| Crystal | Space group | Theory | Near-Fermi-level density of states (DOS, window half-width ≈ 0.4 eV) [states/eV per atom] |
|---|---|---|---|
| Ta<sub>3</sub>WC<sub>4</sub> (tantalum tungsten carbide) | C2/c | r²SCAN | 0.299 |